First-principles data

At the PBE0@PBE level, MoSeTe (#160) (under +3% shear between [1-100] and [0001]) shows a theoretical E_g of 1.6 eV.
At the PBEsol level, Cu2ZnSnO4 (#164) (+2.25% (0001) biaxial strain) (remark: doubtful) shows a density of states N(E) averaged over approximately E_F ± 0.2 eV of 0.463 states/eV per atom.
At the PET-OMat-S (machine-learned potential) level, Hf2ZrTaSi4 (Pmm2) shows a volume per atom of 17 Å³/atom.
At the r2SCAN level, LaBiAl2O6 (#121) (+3.6% (001) biaxial strain) shows an E_strain of 25.77 meV per atom and a mean in-plane stress (negative in compression) of 10.16 GPa.